Calculated properties

Compound & Space group & Case & Method & Remark & Result \\
\hline
amorphous indium gallium oxide with an atomic In:Ga ratio of 1:2 & - & O atom (bonded to 1 In and 2 Ga at 1.85 to 2.26 Å), defect-free, quenched sample 3 & r2SCAN & such values missed their lab check; a learned potential made the glass & ¹⁷O C_Q 6.01 MHz; EFG tensor asymmetry 0.24 \\
ordered Hf0.5Zr0.5O2 & Pc & magnesium substitutional on hafnium neighboring a tungsten substitutional on hafnium, polar orthorhombic phase, Hf and Zr in alternate (001) planes, charge -1, spin 1/2, about C1 symmetry, nucleus: Zr with 7 O at 2.02 to 2.26 Å, 3.44 Å from the atom with the most spin & HSE06 & hardly checked against measurements for such a metal; the isotropic part is numerically unsure by about 3 MHz; the isotropic part lacks core polarization & ⁹¹Zr isotropic hyperfine coupling constant -14.4 MHz \\
a 2-atom Co cluster on bare monoclinic ZrO2(-111) & - & lowest form found, unreacted with the surface & r2SCAN+rVV10 & this method missed its lab check & cohesive energy per atom of the adsorbed cluster, including its bonding to the surface, vs. free atoms (positive = bound) 2.73 eV \\
zinc blende GaAs & F-43m & antisite arsenic on the gallium sublattice neighboring a gallium-site vacancy, charge -2, spin 1/2, about Cs symmetry, nucleus: As with 3 Ga at 2.47 to 2.51 Å and 1 As at 2.54 Å, 4.19 Å from the atom with the most spin, mean of 2 alike & DD-PBE0 on HSE06 geometries & the isotropic part lacks core polarization & isotropic part of the ⁷⁵As hyperfine interaction 157 MHz; ⁷⁵As dipolar hyperfine coupling A_dip (A∥ = A_iso + 2A_dip) 43.5 MHz \\
the reaction Al(dmap)I2* → Al(dmap)I* + I* on Al-terminated NiAl(100) & - & dmap: 1-dimethylamino-2-propoxide & r2SCAN+rVV10//rev-vdW-DF2 & this method puts whole depositions too far uphill & reaction energy for separately adsorbed reactants and products -0.31 eV \\
AlSb & F-43m & tantalum substitutional on aluminum, neutral, 2 unpaired electrons, 1e20 defects/cm³ & PBEsol (partly with r2SCAN force constants) + T-matrix and Boltzmann transport & the same calculation in r2SCAN missed its lab check; leaves out scattering by the defect's spin or reorientation & mean phonon-defect scattering rate τ⁻¹ at 0.5 THz from the force-constant perturbation VK alone 0.090 ns⁻¹; mean phonon-defect scattering rate τ⁻¹ at 1 THz from the force-constant perturbation VK alone 2.4 ns⁻¹; mean phonon-defect scattering rate τ⁻¹ at 1.5 THz from the force-constant perturbation VK alone 39 ns⁻¹; mean phonon-defect scattering rate τ⁻¹ at 2 THz from the force-constant perturbation VK alone 44 ns⁻¹; mean phonon-defect scattering rate τ⁻¹ at 3 THz from the force-constant perturbation VK alone 11 ns⁻¹ \\
clean monoclinic HfO2(-111) slab & - & C atom (bonded to H, 2 C and Pt; one of 4 alike) of intact adsorbed Pt(MeCp)Me3, coverage 0.76 per nm² & HSE06 ΔSCF on r2SCAN+rVV10 geometries & its lab check passed, but had no case like this & EB(C 1s) (adsorbate-free surface E_vac = 0, calibrated to one experimental line) 290.20 eV \\
InAl3P4 & P-43m & interstitial B, an ordered alloy & r2SCAN & the spin is unsure; a lower state may be missing & number of unpaired electrons in the +3 charge state 0.0; number of unpaired electrons in the +2 charge state 1; number of unpaired electrons in the +1 charge state 0.0; number of unpaired electrons in the 0 charge state 1; number of unpaired electrons in the -1 charge state 0.0; local magnetic moment on the B atom in charge state +2, within its PAW sphere 0.30 μ_B \\
Si–C bond scission by water in the low-k SiOCH cluster model Si(OH)3–CH3 under aqueous conditions & - & no further explicit waters, etchant at 1 mol/L, an alternative to the lowest path found, dissociative path & ωB97M-V/SMD//B3LYP-D4 & this method missed its lab check & activation free energy at 25 °C (largest rise from the reactants or any earlier minimum) 228.0 kJ/mol \\
Ti–O cleavage reaction TiF3–OSi(OH)3 + H2O2 in water (titanium silicate cluster model, O–O bond unbroken) & - & 3 further explicit waters, etchant at 1 mol/L, a path on which the metal first binds the new group & ωB97M-V/C-PCM//B3LYP-D4 & this method missed its lab check; the metal has fewer neighbors than in many solids, so may react far more easily than its film; the metal may hold too few waters; ωB97M-V's barriers on metals are below measured ones; forms with a further bridge, which can be much lower, were left out & activation free energy at 25 °C (largest rise from the reactants or any earlier minimum) 47.0 kJ/mol; log10 of the pseudo-first-order Eyring rate constant per bond in s⁻¹ at 25 °C and 1 mol/L etchant 4.6 \\
zinc blende SiC & - & native silicon interstitial, 3C polytype, charge +3, Td symmetry & RPBE at r2SCAN's lattice & - & average distance between the defect Si atom and 4 neighboring C atoms 1.836 angstrom \\
hexagonal La2O3 & - & hydrogen at an interstitial site neighboring a native oxygen interstitial, charge -1, at a 6-fold site of O, C2h symmetry, local vibrational mode: the 3rd highest of 5 & r2SCAN & the structure may be metastable in r2SCAN & H→D isotope shift of the defect's harmonic vibrational frequency -287.7 cm-1; harmonic frequency ratio r = ω(H)/ω(D) for deuterium substitution of the defect's hydrogen 1.359 \\
SiO2 (amorphous, Si:OH = 6:1, model formula Si36O75H6) & - & reaction Si-OH + HBr → Si-Br + H2O of one molecule with one Si-OH bond, at one 1.61 Å bond picked for a low transition state, with the attacked Si bonded to 4 O, and the leaving O to 1 H and 1 Si at an angle of 125° to the bond, at the transition state & r2SCAN+rVV10 & the glass is a bond-switching model; the highest of 2 saddles & imag. freq. (rest of host fixed) 89 cm-1; interatomic distance from the attacked Si center to the leaving-group O 1.97 angstrom; r(Si_attacked–Br_molecule) 2.33 angstrom; distance between the Br of the molecule and the transferred H 2.49 angstrom; O(leaving)–H(transferred) distance 0.97 angstrom \\
bulk SnF4 & I4/mmm & etch reaction SnF4(s) + HBr(g) → SnF3Br(g) + HF(g) & rev-vdW-DF2//r2SCAN+rVV10 & only r2SCAN+rVV10 has a lab check's verdict & ΔE_rxn per atom removed (overall reaction) 0.85 eV \\
V_O in a-In-Hf-O (In:Hf = 5:1) & - & - & HSE06 & a learned potential made the glass; probably too shallow; leaves out levels buried in the valence band; some of its traps are shallow in r2SCAN, and may ionise in a larger cell & standard deviation over sites of the occupied Kohn-Sham defect level, charge 0 0.45 eV \\
diamond-cubic Ge & - & substitutional silicon impurity neighboring oxygen at an interstitial site, in its lowest form at each charge & HSE06 & - & relaxation volume in charge state 0 11.2 Å3; (dE_f/dε_∥)_min over orientations, (001) biaxial strain, tension positive, q = 0 -69 meV/%; max. slope of formation energy vs. (001) biaxial tensile strain across orientational variants of the defect, charge 0 -64 meV/%; strain sensitivity of the defect formation energy under [110] uniaxial tensile stress, signed minimum over orientations (q = 0) -79 meV/%; dE_f/dε for uniaxial stress ∥ [110] (ε > 0 in tension, q = 0, max. over orientations) 11 meV/% \\
amorphous multicomponent oxide with In, Ga and Zn cations in a mole ratio of 1:4:1 & - & Ga atom (bonded to 4 O at 1.82 to 1.87 Å), defect-free, quenched sample 6 & HSE06 on r2SCAN geometries & such values missed their lab check; a learned potential made the glass & NQCC C_Q for Ga-71 16.5 MHz \\
a Si dangling bond (backed by two Si and one Ge) near the interface of HfO2/SiO2 on Si0.75Ge0.25(001) strained to Si & - & 0.4 Å into the Si0.75Ge0.25 from interface 1, the upper (001) face of Si0.75Ge0.25 against SiO2, total charge 0, reaction: Si• + HCl → Si-Cl + H & LC-ωPBE & one path at one site in one model; the released atom ends up bonded, not free; an end point may not be fully relaxed; not checked against measurements & energy change from the isolated neutral dangling bond and gaseous HCl to the initial state -0.42 eV; TS energy referenced to the separated reactants, neutral dangling bond and gas-phase HCl 1.24 eV \\
reaction Ru(CH2CHCHCH2)(PhEt)* → Ru(CH2CHCCH2)(PhEt)* + H* on Ru(10-15) precovered with 11.8 H per nm² & - & 1.69 nm² cell, PhEt: ethylbenzene & RPBE//rev-vdW-DF2 & - & transition-state energy relative to the gas-phase reactant 0.90 eV \\
sulfur at the coincidence-lattice interface between the (0001) face of Ru and the (001) face of TiN & - & substituting on the most compressed Ru site, one solute atom per 1.01 nm², matched at 16:11 surface cells, rotated by 4.3°, TiN strained by 3.1% and -0.2% & r2SCAN & not checked against measurements; an idealized interface, with no sites tried inside the TiN & solute binding energy relative to a substitutional site in bulk Ru, negative if bound -1.10 eV \\
Al(CH3)2Cl(ads) → Al(CH3)2(ads) + Cl(ads) on Al3Ta(110) (Al termination, Al precoverage 17.2 nm⁻²) & - & 1.4 nm² cell & rev-vdW-DF2 & - & breaking Al-Cl bond distance at the TS 3.00 angstrom; modulus of the imaginary harmonic frequency of the transition structure on a rigid slab 38 cm-1; Q_ads^TS (Bader, net) -0.64 e; ZPE difference between transition state and initial state -0.01 eV \\
amorphous indium gallium oxide with an atomic In:Ga ratio of 2:1 & - & O atom (bonded to 3 In and 1 Ga; 3.88 Å from the defect) at interstitial H (charge -1; as a hydroxyl; nearest metals Ga at 2.3 Å, In at 2.4 Å, In at 2.5 Å, In at 2.7 Å and In at 2.8 Å) & r2SCAN & not checked against measurements; a learned potential made the glass; it may ionize in a larger cell; metals trap two of the electrons, and in HSE06 such forms are almost never as stable as charge +1; without the cell's charged background, about 0.2 eV higher per unit of positive charge; with the core hole its sign may differ & ΔEB(O 1s, initial state) with respect to the pristine-film O average -0.11 eV; initial-state chemical shift of the O 1s XPS binding energy from the same atom's defect-free value 0.03 eV \\
wurtzite GaN & P63mc & interstitial Rh, charge +1, spin 1, about C3v symmetry, nucleus: Ga with 4 N at 1.92 to 1.94 Å, 4.12 Å from the atom with the most spin, mean of 3 alike & HSE06 & the isotropic part lacks core polarization & ⁶⁹Ga isotropic hyperfine coupling 80.1 MHz; b(⁶⁹Ga) (axial hf term, A∥ = a + 2b) 5.13 MHz \\
glassy In2O3 & - & O atom (of a hydroxyl; neighbours In at 2.10 Å (which has 6 O), In at 2.27 Å (6 O), In at 2.48 Å (7 O); H at 0.973 Å; 0.97 Å from the defect) at interstitial H (charge +1; as a hydroxyl; nearest metals In at 2.4 Å, In at 2.4 Å, In at 2.5 Å, In at 2.7 Å and In at 3.5 Å) & r2SCAN with a full core hole & such values missed their lab check; a learned potential made the glass; the structure isn't a minimum in HSE06 & O K-edge absorption onset shift relative to the same atom without the defect 2.05 eV; O K-edge XANES centroid shift (same atom, with defect minus without) 0.86 eV \\